First-principles data

Ca₂Ni₃CuSi₂(11-20) slab (space group No. 156), 6.0 Å thin film / HSE / calculated band gap E_g: 0.0 eV
SrNiGe₂(100) slab (space group No. 65), 6.2 Å thin film / HSEsol / calculated band gap E_g: 0.0 eV